Calculations on CdCl2 [R-3m] with rev-vdW-DF2 yield a CBM effective mass of 0.35 m0. With LDA, we obtain for AgP2BiSe6 [P21] (remark: doubtful) a CBM effective mass of 0.70 m0. Calculations on Zr2N2ClBr [R3m] with PBE+D3(BJ) yield a CBM effective mass of 0.85 m0. With GLLB-SC, we obtain for WMoS3Te [Pmn21] a CBM effective mass of 0.62 m0. Calculations on ZnCdSn2O6 [R3] with GGA-PBEsol yield a CBM effective mass of 0.17 m0. Calculations on Mg2HfZrTi2O10 [Cm] with GGA-PBEsol (remark: doubtful) yield a CBM effective mass of 2.89 m0. Calculations on a 2D sheet of α-HgI2 [P42/nmc] (2-layer slab) with LDA yield a CBM effective mass of 0.32 m0. With LDA, we obtain for Hf2GeSiO8 [C2/m] a CBM effective mass of 0.42 m0. With r²SCAN, we obtain for Cs2PbSnBrCl5 [I4mm] a CBM effective mass of 0.27 m0. Calculations on MgSn3O4 [Pmm2] with r²SCAN+rVV10 yield a CBM effective mass of 0.40 m0. With PBEsol+D3(BJ), we obtain for Na2AlGaSi4O12 [C2] a CBM effective mass of 0.44 m0. With TPSS, we obtain for Al8N2As4SbP [Fmm2] a CBM effective mass of 0.14 m0. With r²SCAN, we obtain for a sheet of Zr8S12TeSe3 a CBM effective mass of 0.44 m0. Calculations on InB2AlP4 [Amm2] with SCAN yield a CBM effective mass of 0.52 m0. Calculations on CrSiTe3 [R-3] with LDA (remark: doubtful: the gap is so narrow that the bands may be inverted) yield a CBM effective mass of 0.92 m0. Calculations on Cs6KRbBr4I4 [C2/m] with GGA-PBEsol yield a CBM effective mass of 0.36 m0.